First-principles data

Crystal  Symmetry  Theory  Result  measured
monoclinic Zr3CSe3  P21/m, monoclinic  DFT-r2SCAN  reflectance (450 nm) 33 %; reflectance (550 nm) 36 %; reflectance (633 nm) 41 %; reflectance (650 nm) 41 %  -
tetragonal intermetallic Mg2Cu5Zn  P4/mmm, tetragonal  DFT-r2SCAN  mean Bader basin volume (Mg) 5.3 Å³; mean Bader basin volume (Cu) 16.1 Å³; mean Bader basin volume (Zn) 15.0 Å³  -
tetragonal intermetallic Mo2Ni9Zn  P4/mmm, tetragonal  DFT-r2SCAN  width of hyperbolic range 0.00 eV; mean interband ε2 from 800 to 2500 nm 59  -
rhombohedral Na3In3TeS8  R-3m, rhombohedral  DFT-r2SCAN  formation energy -0.87 eV/atom  -
monoclinic titanium tin fluoride TiSnF6  C2/m, monoclinic  DFT-r2SCAN  formation energy -3.17 eV/atom  -
tetragonal intermetallic V5Mn4Co  P4/mmm, tetragonal  DFT-r2SCAN  wavelength (dip in reflectance) 580 nm; reflectance (dip in reflectance) 49 %  -
EuMg2Al2N4  Cm  DFT-r2SCAN  electrons per atom (filled shells, N 2p) 4.6; band centre from the valence band top (filled shells, N 2p) -4.51 eV  -
monoclinic rubidium calcium cerium chloride RbCa2CeCl8  P2/m, monoclinic  r2SCAN+U  volume 31.6 Å³/atom  -
rhombohedral lead manganese tin oxide PbMn2SnO6  R3, rhombohedral  DFT-HSE06  sizes of the largest moments within atomic spheres (Mn) 4.14 μB  -
2H-CuFeO2  P63/mmc  DFT-HSE06  computed band gap 1.83 eV  CuFeO2 (delafossite, R-3m): band gap = 1.5 eV (indirect, approximate)
orthorhombic SrLaO2I  Cmcm, orthorhombic  r2SCAN+rVV10  electron mass (along c) 0.90 m_e; electron mass (along a) 0.93 m_e; electron mass (along b) 9.2 m_e  -
MnNiPt6  P4/mmm  DFT-r2SCAN  mean Bader charge (Mn) 1.13 e; mean Bader charge (Ni) 0.56 e; mean Bader charge (Pt) -0.28 e  -
orthorhombic lanthanum gold nitride La5Au2N2  Ima2, orthorhombic  r2SCAN+rVV10  mean Bader charge (La) 1.50 e; mean Bader charge (Au) -1.96 e; mean Bader charge (N) -1.80 e  -
tetragonal cesium gold bromide Cs2AuBr7  I4/mmm, tetragonal  r2SCAN+rVV10  hole mass (in the ab plane) 1.1 m_e; hole mass (along c) 0.48 m_e  -
monoclinic potassium cobalt iridium chloride KCoIrCl6  C2, monoclinic  r2SCAN+U+rVV10  electrons per atom (filled shells, K 3p) 6.0; band centre from the valence band top (filled shells, K 3p) -12.71 eV; electrons per atom (filled shells, Co 3d) 7.2; band centre from the valence band top (filled shells, Co 3d) -3.77 eV; electrons per atom (filled shells, Ir 5d) 7.4; band centre from the valence band top (filled shells, Ir 5d) -2.15 eV  -
rhombohedral calcium zirconium tantalum nitride Ca4Zr3TaN8  R-3m, rhombohedral  DFT-r2SCAN  bulk modulus 185 GPa  -